Simulation summary

- reaction Pt(CH2)(CH3)2(Cp)* → Pt(CH3)2(Cp)* + CH2* on Si-terminated PtSi(011) (axes b < a < c): harmonic transition-state theory on optB88-vdW//rev-vdW-DF2 (remark: the same calculation in rev-vdW-DF2 missed its lab check on barriers) lg(k_fwd/s⁻¹) at 200 °C 1.8, lg(k_fwd/s⁻¹) at 300 °C 3.9, lg(k_fwd/s⁻¹) at 400 °C 5.3, log10 of the reverse rate constant in s⁻¹ at 300 °C, per site at unit coverages 5.8
- C2H4 on Si-terminated tetragonal MoSi2(112): r2SCAN+rVV10//rev-vdW-DF2 (remark: the same calculation in rev-vdW-DF2 missed its lab check) binding energy to the surface (negative if bound) -1.52 eV, E_form using CH4 gas and H2 gas as references 1.10 eV
- amorphous InZnO_x (In/Zn = 1/5), O atom (bonded to 1 In and 3 Zn; 3.51 Å from the defect) at an O vacancy holding one H (charge -1; as H on metal; the missing O was bonded to 4 Zn; nearest metals Zn at 1.8 Å, Zn at 1.9 Å, Zn at 2.4 Å, Zn at 2.6 Å and Zn at 3.2 Å): LAK on r2SCAN geometries (remark: such values missed their lab check; a learned potential made the glass; it may ionize in a larger cell; metals trap two of the electrons, and in HSE06 such forms are almost never as stable as charge +1) NQCC C_Q for ¹⁷O 2.90 MHz
- the gas-phase dissociative ionization e⁻ + Fe(CO)3(N2) → Fe(CO)3⁺ + N2 + 2 e⁻: PBE0-D3(BJ)//ωB97X-D3(BJ) (remark: not checked against measurements) thermochemical reaction threshold ΔE(0 K) 7.72 eV
- Si, vacancy, charge +1, spin 1/2, about D2d symmetry, nucleus: Si with 4 Si at 2.34 to 2.39 Å, 2.35 Å from the atom with the most spin, mean of 8 alike: r2SCAN on HSE06 geometries (remark: the ground state is unsure; may not be the lowest state of this charge; not fully relaxed; not the lowest state that a search found; the isotropic part lacks core polarization) Fermi-contact hyperfine coupling a for silicon-29 -8.01 MHz, axial component b of the ²⁹Si hyperfine tensor (A∥ = a + 2b) -2.61 MHz
- trigonal Ta2C (P-3m1), Co substitutional on C: optB86b-vdW on r2SCAN geometries (remark: not checked against measurements) solution energy of Co relative to bulk Co and diamond 5.61 eV
- the gas-phase dissociative ionization e⁻ + SeI → Se⁺ + I + 2 e⁻: PBE0-D3(BJ)//ωB97X-D3(BJ) (remark: not checked against measurements) thermochemical reaction threshold ΔE(0 K) 11.85 eV
- gaseous AlCl(OiPr), name: chloro(isopropoxo)aluminium: binary-encounter-Bethe (BEB) theory on Hartree-Fock orbitals with an ωB97M-V threshold (remark: not checked against measurements) Maxwellian EII rate coefficient at kT_e = 2 eV 4.2e-16 m³/s, Maxwellian EII rate coefficient at kT_e = 3 eV 3e-15 m³/s, Maxwellian EII rate coefficient at kT_e = 5 eV 1.9e-14 m³/s, Maxwellian EII rate coefficient at kT_e = 10 eV 1e-13 m³/s
- hydroxylated α-Al2O3(0001), with 15.3 bridging OH per nm², Cl atom (in AlCl; bonded to Al) of the adsorbed product of the step O-H* + O-AlMeCl* → (O)2AlCl* + CH4 (earlier: AlMe2Cl monomer binds at O-H and loses Me as CH4), coverage 0.73 per nm²: r2SCAN ΔSCF on r2SCAN+rVV10 geometries (remark: its lab check passed, but had no case like this; the product may have lower forms) BE(Cl 2p3/2) relative to E_vac of the surface prior to adsorption (single-line experimental calibration) 203.22 eV
- reaction SiN(C(CH3)(NCH3))(CH3)* → Me-amd* + Si* on Si-terminated CoSi2(111), Me-amd: N,N'-dimethylacetamidinate: r2SCAN+rVV10//rev-vdW-DF2 (remark: not checked against measurements) ΔE of reaction with adsorbates at infinite separation 0.55 eV
- a-InGaZnO4 at a low density of 5.53 g/cm³, mean spectrum of 8 random O atoms, defect-free, quenched sample 3, 1 eV broadening, energy scale calibrated to ZnO's measured peak: r2SCAN with a full core hole (remark: such values missed their lab check; a learned potential made the glass) X-ray absorption onset E_onset at the O K edge (0.25 Mb criterion) 532.03 eV, O K-edge XAS intensity-weighted average energy (IWAE, 528–548 eV) 538.52 eV, location of the 1st of 2 maxima in the O K-edge absorption cross-section 534.7 eV, energy position of oxygen K-edge XANES peak 2 of 2 538.7 eV
- gaseous ReO2(OMe), name: methoxodioxorhenium: ωB97M-V//ωB97X-D3(BJ) ΔE_relax (cation, neutral geometry → cation geometry) -0.17 eV, ΔE_relax (anion, neutral geometry → anion geometry) -0.61 eV
- an extra K atom in amorphous SrTiO3, charge +1, Fermi level at mid-gap, mean over cells' lowest sites: PBEsol on r2SCAN geometries (remark: not checked against measurements; a learned potential made the glass) dissolution energy relative to bulk K -1.61 eV, E_sol vs. isolated K atom -2.54 eV
- α-cristobalite SiO2(101) terminated by 4.9 non-geminal single silanol groups per nm², reaction O-Hf(OiPr)3* + H2O → O-Hf(OH)(OiPr)2* + iPrOH (co-reactant's ligand exchange; following O-H* + Hf(OiPr)4 → O-Hf(OiPr)3* + iPrOH; the grafted Hf is bonded to one O and one OH of the surface), 1.63 nm² cell: HSE06-D3(BJ)//r2SCAN+rVV10 (remark: not checked against measurements; the reference surface relaxed to a lower form) adsorption energy before reaction (negative if bound) -0.76 eV, overall reaction energy, from separated reactants to separated products 0.18 eV, reaction energy excluding product desorption (separated reactants to adsorbed products) -0.60 eV, desorption energy of the volatile product 0.77 eV
- the gas-phase dissociative ionization e⁻ + MoO2(OMe) → MoO2 + OCH3⁺ (rearranged) + 2 e⁻: ωB97M-V//ωB97X-D3(BJ) (remark: not checked against measurements) thermochemical reaction threshold ΔE(0 K) 11.54 eV
- lanthanum-doped tetragonal Hf0.5Zr0.5O2 (space group P42/nmc) with La on 12.5% of its cation sites and compensating vacancies on 3.12% of its O sites, clamped to the polar phase's (111) plane at 0% biaxial strain, in its own lowest orientation, one quasi-random Hf14Zr14La4O62 cell: r2SCAN+rVV10 (remark: not checked against measurements; the tetragonal cell is distorted, and is tetragonal only on average) shortest pseudocubic lattice parameter 5.166 Å, pseudocubic lattice parameter b_pc, with a_pc ≤ b_pc ≤ c_pc 5.172 Å, longest pseudocubic lattice constant 5.184 Å